Computed values

1. α-Al$_{2}$O$_{3}$, defect pair of a Cl-on-O substitution and a Ge-on-Al substitution, charge +1, spin 1/2, about C1 symmetry, nucleus: Cl with 3 Al at 2.12 to 2.25 Å and 1 Ge at 2.38 Å, part of the defect, 2.38 Å from the atom with the most spin: DFT-HSE06 (remark: this charge is never the stable one) C$_{Q}$(³⁵Cl) 13.6 MHz, quadrupole asymmetry parameter 0.76, ∫(ρ↑ − ρ↓) dV over the atom's Voronoi cell 0.067 electrons, site-projected net spin of s character (PAW sphere) 0.005 electrons, integrated p spin density inside the atomic PAW sphere 0.036 electrons, d-orbital spin population in the atom's PAW sphere 0.012 electrons
2. baddeleyite (O$_{2}$Zr), defect pair of a Cl-on-O substitution and a Mg-on-Zr substitution, charge 0, spin 1/2, on the O site with 3 Zr at a mean 2.09 Å, about C1 symmetry, nucleus: Cl with 1 Mg at 2.34 Å, 3 Zr at 2.49 to 3.26 Å and 1 O at 2.50 Å, part of the defect, 2.5 Å from the atom with the most spin: r2SCAN on HSE06 geometries (remark: this charge is never the stable one) C$_{Q}$(³⁵Cl) -16.1 MHz, ∫(ρ↑ − ρ↓) dV over the atom's Voronoi cell 0.112 electrons